Calculated properties

## rhombohedral Ca2MgZnAs2Se (space group R3m), start: r²SCAN
GW (G0W0 from r2SCAN) results
calculated bandgap: 2.25 eV

## rhombohedral La2CoAlO6 (space group R-3)
DFT-r2SCAN results
calculated bandgap: 1.77 eV